{"formula": "low quartz (silica)", "case": "defect pair of a substitutional C impurity at the Si site and an interstitial Na atom, charge 0, spin 1/2, about C1 symmetry, nucleus: Na with 6 O at 2.10 to 2.77 Å, part of the defect, 2.91 Å from the atom with the most spin", "xc": "r2SCAN on HSE06 geometries", "C_Q(²³Na) [MHz]": -6.41, "Voronoi atomic spin population ρ [electrons]": 0.005}